crystal	symmetry	case	method	remark	result
clean TiN(100) surface	-	reaction [CH3O]* + Ru(EtCp)2 → EtCp* + [CH3O]Ru(EtCp) (Ru(EtCp)2 = bis(ethylcyclopentadienyl)ruthenium) at a full inhibitor layer of trimethoxy(propyl)silane (bound by Si(nPr)(OMe)3 → SiC5H13O2* + CH3O*; 1.7 per nm²), 1.78 nm² cell	r²SCAN+rVV10	not checked against measurements; from a constrained structure, not a true saddle	E_TS − E(separated reactants) 5.51 eV
non-crystalline In–Ga–Zn oxide with [In]:[Ga]:[Zn] = 1:3:2	-	O atom (bonded to 2 Ga and 1 Zn at 1.85 to 2.01 Å), defect-free, quenched sample 2	LAK on r²SCAN geometries	such values missed their lab check; a learned potential made the glass	C_Q(¹⁷O) 4.05 MHz
bare Ru(0001) surface	-	Si atom (bonded to 3 Ru of the surface) of reacted SiH2I2 (split into Si (on Ru), 2 × H (on Ru) and 2 × I (on Ru)), coverage 0.99 per nm²	r²SCAN+rVV10	other products may be lower	distance from Si to the nearest surface Ru atom 2.31 angstrom; longest Si–Ru(surf) bond length 2.45 angstrom; height above the topmost non-hydrogen atom of the adsorbate-free surface 1.8 angstrom
4H-SiC	P63mc	H on C's site, 4H polytype, quasi-cubic (k) C site, charge +1, H relaxed off the site, no free-carrier scattering, 1e20 defects/cm³, averaged over directions	HSE06 (partly with r²SCAN force constants) + T-matrix and Boltzmann transport	the same calculation in r2SCAN missed its lab check on dopants that give free carriers; the defect's scattering is probably a little low; from a small supercell, whose images affect the defect strongly; rough, as an atom is too loosely held to be harmonic	lattice thermal conductivity at 300 K with defect scattering from force-constant changes only 117 W/mK
H interstitial near the amorphous SiO₂/amorphous InGaZnO₄ interface	-	1.9 Å into the amorphous InGaZnO4 from interface 2, bonded to 1 O at charge +1, bonded to 1 Zn at charge -1, Fermi level at the VBM of amorphous InGaZnO4, against H2 molecules	r2SCAN	one site in one model; not checked against measurements	formation energy of the defect with charge q = +1 -2.13 eV; formation energy of the defect with charge q = -1 2.66 eV
amorphous InGaZnO4 (cooled at 270 K/ps)	-	O atom (bonded to 1 In, 1 Ga and 1 Zn; 3.10 Å from the defect) at an O vacancy (charge 0; the missing O was bonded to 1 In, 1 Ga and 2 Zn; nearest metals Zn at 1.8 Å, Ga at 1.9 Å, In at 2.0 Å, Zn at 2.5 Å and Zn at 3.7 Å)	r2SCAN	not checked against measurements; a learned potential made the glass; with the core hole its sign may differ	initial-state oxygen 1s core-electron binding energy minus its mean value in the film without defects -0.38 eV; O 1s binding energy shift in the initial-state approximation, relative to the same atom without the defect 0.02 eV
rutile SnO2	P42/mnm	interstitial F	r2SCAN	the guest may have taken a host atom's site; this charge state isn't settled	d_min(F–Sn), q = +2 2.12 angstrom
gas-phase reaction CH3C(O)OH + cyclo[OSiH2OSiH2OSiH2] → CH3C(O)OSiH2OSiH2OSiH2OH	-	second reactant: a molecular model of a siloxane ring of three Si; surface modeled: silica	PBE0-D3(BJ)//ωB97X-D3(BJ)	not checked against measurements	enthalpy change of the reaction at 298 K -24.1 kJ mol⁻¹
Si₀.₅Ge₀.₅ (001) surface, 2×1 reconstruction, no adsorbates	-	reaction SiH3CH3(g) → SiH2CH3* + H* (dissociative adsorption) at the two atoms of one dimer (bare Si and bare Si), 2.46 nm² cell	transition-state theory on r²SCAN+rVV10	this method missed its lab check on barriers; one random arrangement of the alloy	log10 of the surface reaction rate constant in s⁻¹, starting from the adsorbed state, at 800 °C 11.1; log10 of the surface reaction rate constant in s⁻¹, starting from the adsorbed state, at 1000 °C 11.3
star-C4 adsorbed on Si-terminated PtSi(011) (axes b < a < c)	-	star-C4: three bare carbon atoms around a fourth	RPBE//rev-vdW-DF2	the same calculation in rev-vdW-DF2 missed its lab check; the surface itself rearranges	formation energy ΔE_f with respect to gaseous CH₄ and H₂ 11.82 eV
wurtzite InN	No. 186	H interstitial defect, charge +1, no free-carrier scattering, averaged over directions	r²SCAN + T-matrix and Boltzmann transport	this method missed its lab check on dopants that give free carriers; the defect's scattering is probably a little low; rough, as an atom is too loosely held to be harmonic	k_L (300 K, defect conc. 1e17 cm⁻³) 118 W/mK; κ_L at 300 K with 1 × 10¹⁸ defects/cm³ 116 W/mK; phononic thermal conductivity at 300 K with 1 × 10¹⁹ defects per cubic centimetre 105 W/mK; lattice thermal conductivity at 300 K for a defect concentration of 1 × 10²⁰ cm⁻³ 63.8 W/mK; phonon thermal conductivity at 300 K and a defect density of 1 × 10²¹ cm⁻³ 24.5 W/mK
methylated amorphous SiO2 (a model of SiOCH), with 2.8 Si-CH3 and 1.4 OH per nm²	-	reaction Ru(tmm)(CO)3 → Ru(tmm)(CO)2* + CO (Ru(tmm)(CO)3 = tricarbonyl(trimethylenemethane)ruthenium) at a full inhibitor layer of benzoic acid (bound by PhCOOH + OH* → C7H5O2* + H2O; 0.7 per nm²), 1.45 nm² cell, gas at 10 Pa	transition-state theory on rev-vdW-DF2//r²SCAN+rVV10	not checked against measurements; one patch of a glass that a learned potential made; the slab may have a lower form; with estimated vibrations	Arrhenius activation energy E_a with the adsorbed state as initial state, T = 250 °C 1.69 eV; log10 k_fwd (k_fwd in s⁻¹, adsorbed reactant) at 250 °C -3.2; log10 of the backward rate constant (s⁻¹) at 250 °C 9.5; E_a for desorption of the gaseous product (Arrhenius, 250 °C) 0.29 eV; log10[k_des(product) (s⁻¹)] at 250 °C 11.2; log10 of the reaction probability per impingement at T = 250 °C -16.6
2H-AlN	-	substitutional P on the Al site, charge +1, spin 1/2, about Cs symmetry, nucleus: Al with 4 N at 1.87 to 1.95 Å, 3.13 Å from the atom with the most spin, mean of 2 alike	PBEsol on HSE06 geometries	this charge is never the stable one; the isotropic part lacks core polarization	isotropic hyperfine parameter a for ²⁷Al 19.1 MHz; b(²⁷Al) = (A_∥ − A_iso)/2 1.31 MHz
GaN(10-10) slab with a single H adsorbed on every top-layer N and a single NH₂ on every top-layer Ga	-	band of the antisymmetric N-H stretch of weakly hydrogen-bonded NH2 bonded to Ga (6 modes per cell), 1.0 nm² cell	r²SCAN+rVV10	-	harmonic vibrational frequency (intensity-weighted average) 3512 cm-1; harmonic frequency with H replaced by D 2581 cm-1
isolated neutral P–Xe atom pair	-	lowest electronic state found, classical scattering by the repulsive part of the potential, Xe striking P at rest, by laboratory energy	scalar-relativistic r²SCAN	not checked against measurements	elastic stopping cross section at 524 eV 764 eV Å²; elastic stopping cross section at 1572 eV 1310 eV Å²; elastic stopping cross section at 5239 eV 2160 eV Å²; elastic stopping cross section at 15717 eV 3070 eV Å²
β-Si3N4(0001) with 6.0 NH2 and 6.0 NH per nm²	-	band of the bend of NH bonded to two Si (mixed with the antisymmetric Si-N stretch of NH bonded to two Si; the 2nd highest in wavenumber of 3 such; one mode per cell) at the reacting site after the step Mo(CO)6 → Mo(CO)5* + CO, 1.5 nm² cell	r²SCAN+rVV10	such values missed their lab check in r2SCAN+rVV10; the product may have lower forms	band position (harmonic approximation) 1151 cm-1; harmonic frequency with H replaced by D 1005 cm-1